Computed values

Co3Mn (R-3m), ε_biax = -1.5% in the (0001) plane, all other strains zero by PBEsol → ⟨d_NN⟩ 2.392 Å, shortest bond length from Co to its first coordination sphere 2.392 Å, distance from cobalt to the furthest atom in its first coordination sphere 2.436 Å
TaSiC2 (P3m1), on the lattice of VSiC2 by PBEsol → ⟨d_NN⟩ 1.881 Å, avg. NN distance at the Ta site (4 neighbors) 1.991 Å
Ag2SiTeO6 (R3), ε_biax = +3.6% in the (0001) plane, all other strains zero by LDA → ⟨d_NN⟩ 1.950 Å, shortest bond length from Si to its first coordination sphere 1.822 Å, distance from silicon to the furthest atom in its first coordination sphere 1.843 Å
As2Sb2SeTe5 (Pm), +1% biaxial strain in the (001) plane, other dimensions held by PBE+D3(BJ) → ⟨d_NN⟩ 2.852 Å, shortest bond length from As to its first coordination sphere 2.566 Å, distance from arsenic to the furthest atom in its first coordination sphere 3.120 Å